1. Cs3RbTlBr5 (space group P1): PBEsol ΔHf -1.69 eV atom⁻¹
2. TiZnGa (space group P-6m2): PBEsol ΔHf -0.38 eV atom⁻¹
3. Ti4NiAg (space group Cmmm): PBEsol ΔHf -0.13 eV atom⁻¹
4. BaZn2GeSn (space group I4mm): HSE06 ΔHf -0.42 eV atom⁻¹
5. Ag2ZnGa2 (space group P-3m1): r2SCAN ΔHf 0.05 eV atom⁻¹
6. V2Ga (space group I4/mmm): MS-PBEl ΔHf -0.26 eV atom⁻¹
7. La2Cr2O3Se2 (space group I4/mmm): HSE06 (remark: not the ground state) ΔHf -2.41 eV atom⁻¹
8. CaY2Cu2Au (space group I4mm): optB86b-vdW (remark: doubtful: it includes the strain energy of another functional's geometry) ΔHf -0.43 eV atom⁻¹
9. TaV2Si6 (space group C222): LDA (remark: doubtful: it includes the strain energy of another functional's geometry) ΔHf -0.55 eV atom⁻¹
10. Y2B2O4SeS (space group Cm): LDA (remark: doubtful: it includes the strain energy of another functional's geometry) ΔHf -2.74 eV atom⁻¹
11. V2CSe2 (space group R-3m): RPA@r²SCAN ΔHf -0.70 eV atom⁻¹
12. YRhTe (space group F-43m): vdW-DF3-opt1 ΔHf -1.13 eV atom⁻¹